CCHCHCHC* + O* -> CCHCHCC* + OH* on Ru (10-15) by rev-vdW-DF2 (remark: not checked against measurements) → surface reaction energy ΔE, each adsorbate in its own cell 0.55 eV
clean Mo(110), reaction C2H5O* + H2 → EtOH + H* at a full inhibitor layer of ethanol (bound by EtOH → C2H5O* + ½ H2; 5.9 per nm²), in-plane cell area 1.54 nm² by RPBE//r2SCAN+rVV10 (remark: r2SCAN+rVV10 missed its lab check on layers' densities and losses; the reference surface relaxed to a lower form) → ΔEr for non-interacting reactants going to non-interacting products -0.95 eV
model SiOCH: methylated a-SiO2, 2.8 Si-CH3 nm⁻², 1.4 OH nm⁻², reaction C-H* + RuO4 → C-(RuO4·H)* at a full inhibitor layer of octylphosphonic acid (bound by OctPO3H2 + OH* → PC8H18O3* + H2O; 0.7 per nm²), in-plane cell area 1.45 nm² by HSE06-D3(BJ)//r2SCAN+rVV10 (remark: not checked against measurements; one patch of a glass that a learned potential made; the slab may have a lower form) → reaction energy from the separated reactants to the adsorbed products -1.78 eV